| crystal | space group | system | theory | remark | electron affinity [eV] |
|---|---|---|---|---|---|
| Ag3Te (10-10) | No. 194 | film thickness 10.7 Å | r²SCAN | - | 4.47 |
| HgGeSe | P3m1 | (11-20) surface, 7.9 Å film | MS0 | - | 3.94 |
| MnPtSe4 | No. 12 | atomically thin sheet, 1 layer thick | TM | not the ground state | 4.94 |
| Pb2CdS2Se (0 1 0) | No. 1 | film thickness 4.2 Å | GAM | - | 3.35 |